Q: What does DFT (PBE) give for rhombohedral HfZnO3 (No. 161) (+2% biaxial strain in (11-20), no Poisson relaxation) (remark: doubtful: a control may not isolate what it is meant to, or may not be quite as described)?
A: The electron band mass is 0.38 m_e.